Calculated properties

With rev-vdW-DF2, we obtain for the reaction Ru(C6H6)(chd)* → Ru(cyclo[CCHCHCHCHCH])(chd)* + H* on Ru(0001) precovered with 3.8 CO per nm² (1.59 nm² cell, chd: 1,3-cyclohexadiene) (remark: this method missed its lab check on clean surfaces' barriers; the clean surface's cell may differ in width) a change in transition-state energy from the clean surface, with both energies relative to the gas of -0.04 eV.

With optB88-vdW//rev-vdW-DF2, we obtain for the reaction MoH2Cp2* + O* → MoH2(cyclo[CCHCHCHCH])(Cp)* + OH* on Mo(110) precovered with 6.8 O per nm² (1.75 nm² cell) (remark: the same calculation in rev-vdW-DF2 missed its lab check on clean surfaces' barriers) a change in transition-state energy from the clean surface, with both energies relative to the gas of 1.08 eV.